{"formula": "Ag2PtCl6", "sg": "P-31m", "xc": "the Bethe-Salpeter equation (on r2SCAN's bands)", "binding energy of the lowest singlet exciton by the Bethe-Salpeter equation [eV]": 0.251, "height of the first bright exciton above the lowest singlet [meV]": 119, "total oscillator strength of the first bright exciton [per nm³]": 1.22, "height of the lowest singlet exciton above the lowest triplet [meV]": 151.5}
{"formula": "SbOBr (antimonyl bromide)", "sg": "P2_1", "xc": "HSE06", "calculated band gap [eV]": 3.11}
{"formula": "pyrite-type platinum diphosphide", "case": "temperature: 300, grain: 20", "xc": "Boltzmann equation in r2SCAN", "mean lattice thermal conductivity at 300 K by the Boltzmann equation in r2SCAN [W/(m K)]": 65.01, "lattice thermal conductivity in its worst direction at 300 K by the Boltzmann equation in r2SCAN [W/(m K)]": 65.01, "ratio of the best direction's lattice thermal conductivity to the worst's at 300 K by the Boltzmann equation in r2SCAN": 1.00, "mean width of the phonons, as a share of their frequency, at 300 K by the Boltzmann equation in r2SCAN [%]": 0.1, "share of the lattice thermal conductivity that is tunnelling between modes at 300 K by the Boltzmann equation in r2SCAN [%]": 0.0, "lattice thermal conductivity in r2SCAN at 300 K in grains of 20 nm [W/(m K)]": 7.7, "observed": "thermal conductivity 0.26 W/(cm K), or 26 W/(m K) (polycrystal, 300 K, hot-pressed sample)"}
{"formula": "B2 HoMg", "xc": "PBEsol, fully quasi-harmonic", "mean linear thermal expansion at 300 K in the full quasi-harmonic approximation by PBEsol [10⁻⁶/K]": 15.6}